Calculated properties

r²SCAN on HSE06 geometries predicts that the Ca_Hf–W_Hf complex in m-HfO₂ (charge +1, spin 1/2, about C1 symmetry, nucleus: Hf with 7 O at 2.05 to 2.26 Å, 3.78 Å from the atom with the most spin) (remark: this charge is never the stable one) has a site spin magnetisation (Voronoi-cell integration) of -0.001 electrons.
DD-PBE0 on HSE06 geometries gives Ga on Zr's site next to Ge on Zr's site in monoclinic ZrO2 (P21/c) (charge 0, spin 1/2, about C1 symmetry, nucleus: Zr with 7 O at 2.02 to 2.37 Å, 2.37 Å from the atom with the most spin) (remark: a lower, rearranged state exists) a site spin magnetisation (Voronoi-cell integration) of 0.002 electrons.